DFT results

compound; system; functional; remark; result
amorphous HfO2 with 6.7 OH/nm²; "reaction C5H13O2Si* + H2 → C5H14O2Si + H* at a full inhibitor layer of trimethoxy(propyl)silane (bound by Si(nPr)(OMe)3 + H* → SiC5H13O2* + CH4O; 2.5 per nm²), 1.19 nm² surface unit cell"; r2SCAN+rVV10; "this method missed its lab check on layers' densities and losses; a higher saddle may lie on the way; one patch of a glass that a learned potential made; the reference surface relaxed to a lower form"; "activation barrier (from the adsorbed state) 1.96 eV; transition-state energy (relative to the separated reactants) 1.91 eV"
clean GaAs(001)-c(4×4)β; reaction AsH3(g) → AsH2* + H* (dissociative adsorption) at the two atoms of one dimer (bare As and bare As), the dimer is the middle one of its block, 1.28 nm² cell; r2SCAN+rVV10; this method missed its lab check on barriers; "activation barrier (from the adsorbed state) 1.67 eV; transition-state energy (relative to the separated reactants) 1.40 eV; overall barrier (largest rise from any state to a later one) 1.67 eV"
β-Si3N4(0001) surface with 6.0 NH2 groups and 6.0 NH groups per nm²; "etch step (*N)2GeF2 + H2O(g) → (*N)GeF2(OH) + *NH (H2O breaking the Ge-N back bond; once the site has reacted with 1 HF; Ge in place of the reacting Si atom; the site also has a dative bond to *NH2), 1.50 nm² supercell"; RPBE//r2SCAN+rVV10; "r2SCAN+rVV10 missed its lab check on barriers; a higher saddle may lie on the way"; "activation barrier (from the adsorbed state) 1.62 eV; transition-state energy (relative to the separated reactants) 1.37 eV; reverse barrier 1.15 eV"
Si(100)-(2×1), with one F on each dimer atom; "etch step (*Si)2SiF2 + H2O(g) → (*Si)SiF2(OH) + *SiH (H2O breaking the Si-Si back bond; once the site has reacted with 1 F2), 1.18 nm² cell"; r2SCAN+rVV10; this method missed its lab check on barriers; "activation barrier (from the adsorbed state) 1.07 eV; transition-state energy (relative to the separated reactants) 0.51 eV; reverse barrier 1.58 eV"